formula, symmetry, system, method, remark, result
amorphous In-Ga-Zn oxide (In:Ga:Zn = 3:2:1), -, "O atom (neighbours Ga at 1.78 Å (which has 4 O), In at 2.12 Å (5 O), In at 2.12 Å (6 O); 2.34 Å from the defect) at interstitial H (charge -1; as H on metal; nearest metals Ga at 1.6 Å, In at 2.3 Å, Zn at 2.7 Å, In at 2.8 Å and In at 3.3 Å)", r2SCAN ΔSCF, "not checked against measurements; a learned potential made the glass; usually not the lowest form at this charge; without the cell's charged background, about 0.2 eV higher per unit of positive charge", "O 1s chemical shift in binding energy, referenced to the average of all O sites in the defect-free film 0.08 eV"
baddeleyite (ZrO₂), -, "F-on-O substitution neighboring a Sc-on-Zr substitution (F_O–Sc_Zr), charge 0, on the O site with 3 Zr at 2.05 to 2.16 Å, atom: O with 3 Zr at 2.13 to 2.25 Å and 1 Sc at 2.18 Å, 2.2 Å from the defect", HSE06 ΔSCF on r2SCAN geometries, such values missed their lab check, O 1s BE shift referenced to the same crystallographic site in the pristine host -0.26 eV; O 1s core-level shift with respect to the site-averaged pristine bulk value -0.01 eV
amorphous phase of In-Ga-Zn-O with 3:1:1 cation stoichiometry, -, O atom (of those within 4 Å) whose 1s level changes most at an O vacancy (charge 0), r2SCAN ΔSCF, not checked against measurements; a learned potential made the glass; some sites may ionize in a larger cell; some sites aren't minima in HSE06; some sites include a lasting rearrangement of the glass, "site-averaged O 1s CLS in 3-fold indium coordination (6 sites, site BE minus mean O BE in the defect-free film) -0.40 eV; site-averaged oxygen 1s core-electron binding energy shift (ΔCEBE) for the 4 sites bonded to 3 indium and 1 gallium atoms, relative to the oxygen mean in the defect-free film 0.58 eV; O 1s core-level shift (CLS) averaged over the 3 sites with 1 In, 1 Ga and 2 Zn as bonded neighbours, referenced to the mean O binding energy in the defect-free film 0.40 eV"
a-Al₂O₃ on (2̄01)-oriented β-Ga₂O₃, -, O atom (bonded to 3 Ga at 1.89 to 1.93 Å; 2.5 Å from the defect's centre; 6.1 Å into the β-Ga2O3 from the other interface) at an O vacancy (charge +2; 6.0 Å into the β-Ga2O3 from the interface) in a stack, HSE06 ΔSCF, atoms' shifts narrowly missed their lab check; one small model of the interface; the glass has partly ordered, O 1s core-level shift relative to the mean line in defect-free β-Ga₂O₃ 0.87 eV
amorphous phase of In-Ga-Zn-O with 1:1:4 cation stoichiometry, -, "O atom (of a hydroxyl; neighbours Zn at 1.93 Å (which has 4 O), In at 2.22 Å (7 O); H at 0.965 Å; 0.97 Å from the defect) at interstitial H (charge -1; as a hydroxyl; nearest metals Zn at 2.5 Å, In at 2.6 Å, Zn at 2.9 Å, In at 2.9 Å and Zn at 3.4 Å)", LAK ΔSCF on r2SCAN geometries, "a learned potential made the glass; metals trap two of the electrons, and in HSE06 such forms are almost never as stable as charge +1; includes a lasting rearrangement of the glass; without the cell's charged background, about 0.2 eV higher per unit of positive charge", "O 1s chemical shift in binding energy, referenced to the average of all O sites in the defect-free film 1.33 eV"
monoclinic HfO₂, No. 14, "C-on-O substitution neighboring a Ti-on-Hf substitution (C_O–Ti_Hf), charge +2, on the O site with 3 Hf at 2.04 to 2.14 Å, atom: O with 1 C at 1.50 Å, 2 Hf at 2.18 to 2.19 Å and 1 Ti at 2.32 Å, 1.5 Å from the defect", r2SCAN ΔSCF, such values missed their lab check, "O 1s BE shift referenced to the same crystallographic site in the pristine host 1.83 eV; O 1s core-level shift with respect to the site-averaged pristine bulk value 1.58 eV; O 1s BE shift due to initial-state effects, relative to the same lattice site in the pristine bulk 1.96 eV; final-state relaxation contribution to the O 1s BE shift from the perfect-lattice value at the same site -0.13 eV"
Ga₂O₃ with an amorphous structure, -, "O atom (neighbours Ga at 1.86 Å (which has 5 O), Ga at 1.88 Å (4 O), Ga at 2.01 Å (4 O); 2.1 Å from the defect) at an O vacancy (charge +2; the missing O was bonded to 3 Ga; nearest metals Ga at 1.9 Å, Ga at 2.2 Å, Ga at 2.9 Å, Ga at 3.0 Å and Ga at 3.2 Å)", HSE06 ΔSCF on r2SCAN geometries, "not checked against measurements; a learned potential made the glass; includes a lasting rearrangement of the glass; without the cell's charged background, about 0.2 eV higher per unit of positive charge", "O 1s chemical shift in binding energy, referenced to the average of all O sites in the defect-free film 0.69 eV"
amorphous oxide of Ga and Zn in the atomic ratio 5:1, -, "O atom (neighbours Ga at 1.84 Å (which has 4 O), Ga at 1.86 Å (4 O), Zn at 1.99 Å (4 O)), quenched structure 4, no defects", HSE06 ΔSCF on r2SCAN geometries, not checked against measurements; a learned potential made the glass, "O 1s chemical shift in binding energy, referenced to the average of all O sites in the defect-free film 0.25 eV"
amorphous Al₂O₃/amorphous SiO₂ heterostructure, -, O atom (bonded to 1 H at 0.97 Å and 2 Si at 1.71 to 1.76 Å; bonded to the added H; 2.3 Å into the amorphous SiO2 from the interface) at interstitial H (charge +1; 3.3 Å into the amorphous SiO2 from the interface) in a stack, r2SCAN ΔSCF on HSE06 geometries, atoms' shifts narrowly missed their lab check; one small model of the interface, O 1s binding energy shift with respect to the same atom without the defect 4.42 eV
amorphous In-Ga oxide (In:Ga = 1:2), -, "O atom (neighbours Ga at 1.84 Å (which has 4 O), Ga at 1.86 Å (4 O), Ga at 1.99 Å (4 O); H at 2.28 Å; 2.28 Å from the defect) at an O vacancy holding one H (charge +1; as H on metal; the missing O was bonded to 3 Ga; nearest metals Ga at 1.7 Å, Ga at 1.9 Å, Ga at 2.2 Å, In at 3.2 Å and Ga at 3.7 Å)", LAK ΔSCF on r2SCAN geometries, "not checked against measurements; a learned potential made the glass; includes a lasting rearrangement of the glass; without the cell's charged background, about 0.2 eV higher per unit of positive charge", "O 1s chemical shift in binding energy, referenced to the average of all O sites in the defect-free film 0.56 eV"
amorphous Al₂O₃/amorphous InGaZnO₄ heterostructure, -, "O atom (bonded to 1 Ga at 1.83 Å, 1 Al at 1.86 Å and 1 Zn at 1.98 Å; 3.0 Å from the defect's centre; 0.8 Å into the amorphous InGaZnO4 from the interface) at a Ga vacancy with added 2 H (charge -1; 2.3 Å into the amorphous InGaZnO4 from the interface) in a stack", PBEsol ΔSCF on HSE06 geometries, atoms' shifts narrowly missed their lab check; one small model of the interface; includes a wider rearrangement of the stack; an unsure alignment; the passivant doesn't stay bonded at the defect, "O 1s chemical shift from the average binding energy in the bulk-like region of the amorphous InGaZnO₄ in the absence of the defect -0.14 eV; O 1s ΔBE (initial-state part, ref. mean BE inside a-InGaZnO₄ without the defect) -0.71 eV; O 1s CLS, screening part (ref. mean line inside defect-free a-InGaZnO₄) 0.57 eV"
amorphous HfO2 on amorphous Al2O3, -, O atom (bonded to 1 Al at 1.74 Å and 2 Hf at 2.09 to 2.35 Å; 3.0 Å from the defect's centre; 0.2 Å into the amorphous HfO2 from the interface) at an O vacancy with added H (charge +1; 0.5 Å into the amorphous HfO2 from the interface) in a stack, PBEsol ΔSCF on HSE06 geometries, atoms' shifts narrowly missed their lab check; one small model of the interface; includes a wider rearrangement of the stack; atoms move off their sites, "O 1s binding energy shift with respect to the same atom without the defect -0.39 eV; initial-state O 1s binding energy shift relative to the same atom in the defect-free structure -0.27 eV; ΔEB^final(O 1s), screening term only, vs. the same atom without the defect -0.12 eV"
amorphous phase of In-Ga-Zn-O with 1:3:6 cation stoichiometry, -, "O atom (neighbours Ga at 1.88 Å (which has 4 O), Zn at 2.06 Å (4 O), Zn at 2.09 Å (4 O), In at 2.17 Å (5 O); 2.38 Å from the defect) at an O vacancy (charge +2; the missing O was bonded to 1 Ga and 3 Zn; nearest metals Zn at 2.2 Å, Ga at 2.3 Å, Zn at 2.5 Å, Zn at 2.6 Å and Ga at 3.1 Å)", r2SCAN ΔSCF, "not checked against measurements; a learned potential made the glass; includes a lasting rearrangement of the glass; without the cell's charged background, about 0.2 eV higher per unit of positive charge", "O 1s chemical shift in binding energy, referenced to the average of all O sites in the defect-free film 0.54 eV"
amorphous phase of In-Ga-Zn-O with 4:2:3 cation stoichiometry, -, "O atom (neighbours In at 2.04 Å (which has 5 O), In at 2.07 Å (5 O), In at 2.13 Å (5 O); 3.8 Å from the defect) at an O vacancy with one H 2.2 Å away (charge -1; as H on metal; the missing O was bonded to 1 In, 1 Ga and 2 Zn; the metals nearest to the vacant site are Zn at 1.4 Å, Ga at 1.5 Å, Zn at 2.0 Å, In at 2.4 Å and Zn at 3.4 Å)", LAK ΔSCF on r2SCAN geometries, "not checked against measurements; a learned potential made the glass; it may ionize in a larger cell; metals trap two of the electrons, and in HSE06 such forms are almost never as stable as charge +1; without the cell's charged background, about 0.2 eV higher per unit of positive charge", "O 1s chemical shift in binding energy, referenced to the average of all O sites in the defect-free film -0.28 eV"
bare anatase TiO2(101), -, "O atom (bonded to C; one of 4 alike) of intact adsorbed Mo(CO)6, coverage 0.86 per nm²", HSE06 ΔSCF on r2SCAN+rVV10 geometries, not checked against measurements, ΔEB(O 1s) vs. O bonded to C in gas-phase molybdenum hexacarbonyl -0.22 eV
amorphous oxide of Ga and Zn in the atomic ratio 1:1, -, "O atom (neighbours Ga at 1.85 Å (which has 4 O), Ga at 1.86 Å (4 O), Zn at 2.10 Å (3 O); 3.36 Å from the defect) at an O vacancy (charge 0; the missing O was bonded to 2 Ga and 1 Zn; nearest metals Ga at 1.6 Å, Zn at 1.7 Å, Ga at 2.8 Å, Zn at 3.0 Å and Ga at 3.2 Å)", LAK ΔSCF on r2SCAN geometries, not checked against measurements; a learned potential made the glass, "O 1s chemical shift in binding energy, referenced to the average of all O sites in the defect-free film -0.44 eV"